- C substituting for Si at the (101) twin boundary in MnP-type NiSi, substituting on the most open Si site, one solute atom per 1.01 nm²: DFT-r2SCAN (remark: not checked against measurements; the solute relaxes over 1 Å off that site) solute binding energy relative to a substitutional site in bulk NiSi, negative if bound -0.35 eV